Calculated properties

Q: What does r2SCAN give for orthorhombic InSr2Ge in Amm2?
A: The Sr 4d partial density of states at the Fermi level per eV per Sr atom is 0.26, the In 5s partial density of states at the Fermi level per eV per In atom is 0.010, the In 5p partial density of states at the Fermi level per eV per In atom is 0.39, the Ge 4s partial density of states at the Fermi level per eV per Ge atom is 0.002 and the Ge 4p partial density of states at the Fermi level per eV per Ge atom is 0.16.

Q: What does r2SCAN give for rhombohedral Ni4YP2 in R-3m?
A: The Y 4d partial density of states at the Fermi level per eV per Y atom is 0.41, the Ni 3d partial density of states at the Fermi level per eV per Ni atom is 0.70 and the P 3p partial density of states at the Fermi level per eV per P atom is 0.34.

Task: estimate the r2SCAN result for monoclinic AgPd3La3 in C2/m.
Answer: La 5d partial density of states at the Fermi level per eV per La atom 0.93, La 4f partial density of states at the Fermi level per eV per La atom 0.083, Pd 4d partial density of states at the Fermi level per eV per Pd atom 0.12 and Ag 4d partial density of states at the Fermi level per eV per Ag atom 0.038

Task: estimate the r2SCAN result for tetragonal GaPtPdLi in I-4m2.
Answer: Pd 4d partial density of states at the Fermi level per eV per Pd atom 0.13, Pt 5d partial density of states at the Fermi level per eV per Pt atom 0.14, Ga 4s partial density of states at the Fermi level per eV per Ga atom 0.052 and Ga 4p partial density of states at the Fermi level per eV per Ga atom 0.29

Task: estimate the r2SCAN result for orthorhombic ordered W0.25Mo0.75 in Cmcm.
Answer: W 5d partial density of states at the Fermi level per eV per W atom 0.34 and Mo 4d partial density of states at the Fermi level per eV per Mo atom 0.45

Task: estimate the r2SCAN result for triclinic IrRu2V in P1.
Answer: V 3d partial density of states at the Fermi level per eV per V atom 0.84, Ru 4d partial density of states at the Fermi level per eV per Ru atom 0.67 and Ir 5d partial density of states at the Fermi level per eV per Ir atom 0.43

Task: estimate the r2SCAN result for La2CoCu in P21/m.
Answer: La 5d partial density of states at the Fermi level per eV per La atom 0.72, La 4f partial density of states at the Fermi level per eV per La atom 0.079, Co 3d partial density of states at the Fermi level per eV per Co atom 0.51 and Cu 3d partial density of states at the Fermi level per eV per Cu atom 0.062

Task: estimate the r2SCAN result for orthorhombic MoNbB3 in Cmcm.
Answer: Nb 4d partial density of states at the Fermi level per eV per Nb atom 0.48, Mo 4d partial density of states at the Fermi level per eV per Mo atom 0.86 and B 2p partial density of states at the Fermi level per eV per B atom 0.075